Within r2SCAN meta-GGA, Fe2RuGa (F-43m) is found to have a states at the Fermi level per eV per atom of its element (Fe 3d) of 0.70, a states at the Fermi level per eV per atom of its element (Ru 4d) of 0.57, a states at the Fermi level per eV per atom of its element (Ga 4s) of 0.017 and a states at the Fermi level per eV per atom of its element (Ga 4p) of 0.13.
Within r2SCAN meta-GGA, Sn₄IrNi₃Sc₂ (P4̄m2) is found to have a formation energy of -0.34 eV per atom.
VCa₃Cl₈ (R3̄m) was studied in r2SCAN+U+rVV10, where its electron density of states mass equals 2.3 m_e, its effective density of conduction states at 300 K equals 8.8e+19 per cm³, its distance to the next conduction band of its spin equals 0.11 eV, its hole mass equals 28 m_e, its hole density of states mass equals 11 m_e and its effective density of valence states at 300 K equals 9.3e+20 per cm³.
Within r2SCAN+U+rVV10, Cr₂KF₁₂ (P1̄) is found to have a nearest neighbours (Cr–F) of 1.71 Å and a nearest neighbours (K–F) of 2.78 Å.
MgCa₂BaCl₈ (P2/m) was studied in r2SCAN+rVV10, where its electron mass (along b) equals 0.55 m_e, its electron mass (at 11° from the normal to the bc plane) equals 0.59 m_e and its electron mass (at 11° from c) equals 0.70 m_e.
Within r2SCAN+rVV10, AuSrSbSe₃ (P2₁/m) is found to have an absorption of a small sphere in water (400 to 700 nm) of 6.5 μm²/μm³ and an absorption of a small sphere in water (700 to 1350 nm) of 2.5 μm²/μm³.
Zr₃As₂ (Pnma) was studied in r2SCAN meta-GGA (remark: metallic, and in good metals electrons carry most of the heat), where its bulk over shear modulus equals 1.98, its longitudinal sound speed equals 5.65 km/s, its transverse sound speed equals 3.11 km/s, its mean sound speed equals 3.46 km/s, its Debye temperature equals 378 K and its minimum lattice thermal conductivity equals 0.89 W/(m K).
Within r2SCAN meta-GGA, HfZrAg3 (P4/nmm) is found to have a log moment slope with log volume of 0.94 and a hydrostatic bulk modulus of 123 GPa.
Ba2RhSn2 (C2/m) was studied in r2SCAN meta-GGA, where its electrons per atom (filled shells, Sn 5p) equals 3.3 and its band centre from the Fermi level (filled shells, Sn 5p) equals -1.86 eV.
Within r2SCAN+rVV10, ordered ZnSnSb₀.₅As₁.₅ (C2) is found to have a gap slope with pressure of 70.2 meV/GPa, a calculated gap slope with log volume of -4.25 eV, a calculated least direct gap slope with log volume of -4.25 eV and a hydrostatic bulk modulus of 60.5 GPa.
Within r2SCAN meta-GGA, La2PaN4 (Pbam) is found to have a volume of 16.7 Å³ per atom.
Within r2SCAN+rVV10, In₂CaTe₄ (I422) is found to have a mean Bader basin volume (Ca) of 16.6 Å³, a mean Bader basin volume (In) of 21.2 Å³ and a mean Bader basin volume (Te) of 43.5 Å³.
Within r2SCAN meta-GGA, NaBCl₄ (I4̄2m) is found to have an electron density of states mass of 0.71 m_e, an effective density of conduction states at 300 K of 1.5e+19 per cm³, a distance to the next conduction band of 1.19 eV, a hole mass of 1.9 m_e, a hole density of states mass of 1.8 m_e and an effective density of valence states at 300 K of 5.9e+19 per cm³.
Within r2SCAN meta-GGA, Ti6AgIn5 (Cmmm) is found to have an electrons per atom (filled shells, Ti 3d) of 2.9, a band centre from the Fermi level (filled shells, Ti 3d) of -1.69 eV, an electrons per atom (filled shells, Ag 4d) of 9.7, a band centre from the Fermi level (filled shells, Ag 4d) of -5.34 eV, an electrons per atom (filled shells, In 5s) of 1.1 and a band centre from the Fermi level (filled shells, In 5s) of -6.43 eV.
InPdMg₆ (P4/mmm) was studied in r2SCAN meta-GGA, where its interband ε2 (0.5 eV) equals 123, its interband ε2 (0.75 eV) equals 68, its interband ε2 (1 eV) equals 45, its interband ε2 (1.25 eV) equals 31, its interband ε2 (1.5 eV) equals 29 and its interband ε2 (2 eV) equals 16.
Within r2SCAN+rVV10, La₄As₂PTe (P2/m) is found to have an elastic constant (C44) of 58.3 GPa, an elastic constant (C55) of 58.7 GPa, an elastic constant (C66) of 42.7 GPa, an elastic constant (C15) of -21.8 GPa, an elastic constant (C25) of 21.2 GPa and an elastic constant (C35) of -0.2 GPa.
Within r2SCAN meta-GGA, Ta₂ScB₆ (P6/mmm) (remark: metallic, and in good metals electrons carry most of the heat) is found to have a bulk over shear modulus of 1.15, a longitudinal sound speed of 8.00 km/s, a transverse sound speed of 5.08 km/s, a mean sound speed of 5.59 km/s, a Debye temperature of 792 K and a minimum lattice thermal conductivity of 2.3 W/(m K).
Y6In2C (Fm-3m) was studied in r2SCAN meta-GGA, where its magnetisation equals 0.048 T and its spin polarisation at Fermi level equals 7 %.
Within r2SCAN meta-GGA, AuCaSr (Pnma) is found to have an interband ε2 (3 eV) of 2.4 and an interband ε2 (5 eV) of 5.1.
Within r2SCAN meta-GGA, Pm(OH)3 (P63/m) is found to have an electron density of states mass of 0.59 m_e, an effective density of conduction states at 300 K of 1.1e+19 per cm³, a distance to the next conduction band of 1.60 eV, a hole mass of 1.3 m_e, a hole density of states mass of 1.5 m_e and an effective density of valence states at 300 K of 4.5e+19 per cm³.
Within r2SCAN+U, CoZnCa₄Si₄O₁₄ (P4̄) is found to have a formation energy of -3.04 eV per atom.
Within r2SCAN+rVV10, La₂GeI₂ (R3̄m) is found to have a band centre from the valence band top (filled shells, Ge 4p) of -0.53 eV, an electrons per atom (filled shells, I 5p) of 5.3 and a band centre from the valence band top (filled shells, I 5p) of -3.06 eV.
Within r2SCAN meta-GGA, Sr2MgS3 (Pnma) is found to have an electron density of states mass of 0.51 m_e, an effective density of conduction states at 300 K of 9.3e+18 per cm³, a distance to the next conduction band of 0.16 eV, a hole mass of 1.1 m_e, a hole density of states mass of 1.2 m_e and an effective density of valence states at 300 K of 3.5e+19 per cm³.
Within r2SCAN meta-GGA, Al₉Co₄Ti₁₁ (Cmmm) is found to have a field gradient Vzz (Co) of 6.15 ×10²¹ V/m², a field gradient's asymmetry (Co) of 0.09, a quadrupole coupling size (Co) of 62.4 MHz and a highest NQR line (Co) of 13.4 MHz.